At the RPBE on r²SCAN+rVV10 geometries level, a shorted capacitor of polar (Pca21) Hf0.5Zr0.5O2 (001) between Ti-ended TiN(111) electrodes (8 cation planes thick, ordered alloy, rock-salt TiN strained to fit the film, abrupt single-domain model, polarization counted from cubic fluorite, with Nb in place of all the outermost cations and 1/2 O added for each outermost cation at its top interface, polarized toward the top interface) (remark: not checked against measurements; the reference film became distorted at an interface) shows a shift in the top-electrode electron injection barrier, referenced to the stoichiometric interface of 0.87 eV.
At the PBEsol on r²SCAN+rVV10 geometries level, the short-circuited Mo(110)/Pca2_1-Hf0.5Zr0.5O2(001)/Mo(110) heterostructure (8 cation planes thick, ordered alloy, bcc Mo strained to fit the film, single domain, polarization counted from cubic fluorite, with Sn in place of all the outermost cations at its top interface, polarized away from the top interface) (remark: not checked against measurements; an interface reacted) shows a shift in the top-electrode electron injection barrier, referenced to the stoichiometric interface of 0.79 eV.